Computed values

MS-B86bl predicts that AuCu8 (I4/mmm) has an average DOS within approximately ±0.2 eV of the Fermi level of 0.293 states/eV per atom.
r²SCAN gives the (010) surface of Ir5RhAl6 (Cmmm) (19.0 Å film) an average DOS within approximately ±0.2 eV of the Fermi level of 0.240 states/eV per atom.
vdW-DF-cx gives the (001) face of NiPtZn3 (C2/c) (4.3 Å film) (remark: doubtful) an average DOS within approximately ±0.2 eV of the Fermi level of 0.493 states/eV per atom.
r2SCAN+SOC predicts that the (101) face of Mo2RuV3 (P4/mmm) (11.4 Å film) has an average DOS within approximately ±0.2 eV of the Fermi level of 0.750 states/eV per atom.
DFT-LDA gives the (001) surface of Mn2Ge (I4/mmm) (6.1 Å film) an average DOS within approximately ±0.2 eV of the Fermi level of 0.973 states/eV per atom, an electron spin polarization in an energy window around E_F of 21.40 % and a largest atomic spin magnetic moment of 2.417 μB.
GGA-PBEsol predicts that the (100) face of Ce2InPd2 (P4/mbm) (7.7 Å film) has an average DOS within approximately ±0.2 eV of the Fermi level of 3.349 states/eV per atom, an electron spin polarization in an energy window around E_F of 67.39 % and a largest atomic spin magnetic moment of 0.946 μB.
GGA-PBEsol gives the (110) face of Mn3Nb2Ta (P4/mmm) (4.3 Å film) an average DOS within approximately ±0.2 eV of the Fermi level of 1.322 states/eV per atom, an electron spin polarization in an energy window around E_F of -35.25 % and a largest atomic spin magnetic moment of 1.655 μB.
HSE predicts that the (110) face of NbTi (P4/mmm) (9.7 Å film) has an average DOS within approximately ±0.2 eV of the Fermi level of 1.151 states/eV per atom.
GGA-PBEsol gives the (010) face of AsSb5Y6 (C2/m) (6.4 Å film) an average DOS within approximately ±0.2 eV of the Fermi level of 0.555 states/eV per atom.
GGA-PBEsol predicts that a slab cut parallel to the (10-10) plane of InMgNi2 (about 11 Å thick (on the ordered crystal's own axes), with Al for the outermost In) has an average DOS within approximately ±0.2 eV of the Fermi level of 0.732 states/eV per atom.
HSE predicts that the (11-20) face of InS2Te (R-3m) (13.2 Å film) has an average DOS within approximately ±0.2 eV of the Fermi level of 0.198 states/eV per atom.
GGA-PBEsol gives the (11-20) surface of ZrAuGa (P63mc) (6.5 Å film) an average DOS within approximately ±0.2 eV of the Fermi level of 0.917 states/eV per atom.
LDA+SOC predicts that the (100) surface of LaPdMnGe2 (I-4m2) (4.2 Å film) has an average DOS within approximately ±0.2 eV of the Fermi level of 0.936 states/eV per atom, a largest atomic spin magnetic moment of 3.006 μB and a largest orbital moment magnitude on any atom of 0.023 μB.
r2SCAN+SOC gives the (100) face of Au2RhSc (I-4m2) (8.1 Å film) an average DOS within approximately ±0.2 eV of the Fermi level of 0.398 states/eV per atom.
GGA-PBEsol predicts that Ge2Mo3SiTi3 (P-62m) has an average DOS within approximately ±0.2 eV of the Fermi level of 0.827 states/eV per atom, an isotropic shear modulus μ (Hill approximation) of 80.49 GPa, a Young's modulus (Voigt–Reuss–Hill average) of 211.3 GPa, a C11 of 305.7 GPa, a C12 of 155.3 GPa and a C13 of 127.1 GPa.
HSE gives NbO-type NW an average DOS within approximately ±0.2 eV of the Fermi level of 0.212 states/eV per atom.